{"compound": "Cd2InAlO5", "space_group": "P63/mmc", "method": "r²SCAN", "volume per atom [Å3/atom]": 13.1}